Computed values

| Crystal | Symmetry | Theory | Remark | me* [m₀] |
|---|---|---|---|---|
| Ba3MoS6 | C2/m | MGGAC | doubtful | 0.49 |
| ordered MgSe0.6Te0.4 | Imm2 | r2SCAN meta-GGA | - | 0.21 |
| RbVOBr3Cl | P1 | r2SCAN meta-GGA | doubtful | 4.09 |
| CaMgAsBr | P4/nmm | DFT-LDA | - | 0.20 |
| ZrSi2C3 | Imm2 | r2SCAN meta-GGA | - | 0.34 |
| Pb2AlTaO6 | Fm-3m | HLE17 | - | 0.74 |
| Ga2In2TeS3Se2 | P1 | MGGAC | - | 0.25 |
| InAsO3 | R3m | SCAN | - | 0.48 |
| Sr2SiSe5 | Cm | DFT-LDA | - | 0.74 |
| GaTaO4 | I4_1md | DFT-LDA | - | 0.84 |
| CsRbAu2O4 | Amm2 | r2SCAN+D3(BJ)-ATM | - | 1.58 |
| Na2KPO4 | I-42m | DFT (PBEsol) | - | 0.49 |